First-principles data

Within HSE06-D3(BJ)//r2SCAN+rVV10, the etch reaction MgF2(s) + 2 PEt3(g) → MgF2(PEt3)2(g) of bulk MgF2 in P42/mnm (remark: only r2SCAN+rVV10 has a lab check's verdict) is found to have a ΔE$_{rxn}$ per atom removed (overall reaction) of 1.98 eV.